DFT results

Bi₅SbTe₉, neutral antisite Bi on the Te sublattice (site 7 of 9) in a sheet, 30-atom host supercell, chemical potentials taken from the elemental phases by r2SCAN meta-GGA → E_form 1.3 eV
Ga₂InAlAs₄ (Pm) by r2SCAN meta-GGA → mean atomic volume 24 Å³ per atom
Ti₂ZrHfN₂ (Cmmm) by PET-OMat-S (machine-learned potential) → mean atomic volume 14 Å³ per atom
W₂NbTa(001) (C2/c), 6.9 Å thick by DFT-LDA → electronic DOS in a window of about ±0.2 eV centered on the Fermi energy 1.009 states/eV per atom